- Co2Pd2Cu3 [#44], uniaxial [100] strain of +2%, laterally clamped: DFT-PBEsol average DOS within approximately ±0.2 eV of the Fermi level 1.066 states/eV per atom, spin polarization near the Fermi level -69.79 %, maximum local spin moment 1.858 μ_B, energy relative to the unstrained structure 4.568 meV atom⁻¹, tension-positive uniaxial stress 5.748 GPa
- V3FeAl2C2 [#156], (0001) plane strained biaxially by +2%: DFT-r2SCAN average DOS within approximately ±0.2 eV of the Fermi level 0.441 states/eV per atom, spin polarization near the Fermi level -24.06 %, maximum local spin moment 2.010 μ_B, energy relative to the unstrained structure 9.288 meV atom⁻¹, average in-plane stress (tensile positive) 6.338 GPa
- 1T-NbTe2 [P-3m1]: HSE06+D3(BJ) average DOS within approximately ±0.2 eV of the Fermi level 0.483 states/eV per atom, average band velocity magnitude at EF 5.960 10⁵ m/s
- Zr4Ru [#166], keeping the Ti4Ru lattice: DFT-r2SCAN average DOS within approximately ±0.2 eV of the Fermi level 0.628 states/eV per atom
- V4AlB5 [Amm2]: OFR2 average DOS within approximately ±0.2 eV of the Fermi level 0.469 states/eV per atom
- Co8NiIr [#156]: mTASK average DOS within approximately ±0.2 eV of the Fermi level 0.689 states/eV per atom, spin polarization near the Fermi level -55.90 %, maximum local spin moment 1.968 μ_B
- Hf2Si2CGe3 [#35]: DFT-HSE06 average DOS within approximately ±0.2 eV of the Fermi level 0.206 states/eV per atom
- YAgSn [P63mc], +2.4% biaxial strain in the (0001) plane: DFT-PBEsol average DOS within approximately ±0.2 eV of the Fermi level 0.189 states/eV per atom, energy relative to the unstrained structure 15.26 meV atom⁻¹, average in-plane stress (tensile positive) 4.274 GPa
- Pt5AgSi [#123]: optB88-vdW average DOS within approximately ±0.2 eV of the Fermi level 0.747 states/eV per atom, Voigt–Reuss–Hill shear modulus 52.25 GPa, Hill-averaged Young's modulus 143.7 GPa, elastic constant C11 245.1 GPa, elastic constant C12 195.1 GPa, elastic constant C13 152.6 GPa
- BaGe2 [P6/mmm]: SOGGA11 average DOS within approximately ±0.2 eV of the Fermi level 0.563 states/eV per atom, Voigt–Reuss–Hill shear modulus 9.88 GPa, Hill-averaged Young's modulus 27.02 GPa, elastic constant C11 51.09 GPa, elastic constant C12 48.20 GPa, elastic constant C13 13.36 GPa
- NbV4Rh [#216]: DFT-PBEsol average DOS within approximately ±0.2 eV of the Fermi level 1.257 states/eV per atom, Voigt–Reuss–Hill shear modulus 71.86 GPa, Hill-averaged Young's modulus 193.2 GPa, elastic constant C11 295.1 GPa, elastic constant C12 162.0 GPa, elastic constant C44 75.63 GPa
- ZrPdAuIn [#216], (111) plane strained biaxially by +2%: rev-vdW-DF2 average DOS within approximately ±0.2 eV of the Fermi level 0.462 states/eV per atom, average band velocity magnitude at EF 5.655 10⁵ m/s, energy relative to the unstrained structure 10.41 meV atom⁻¹, average in-plane stress (tensile positive) 4.405 GPa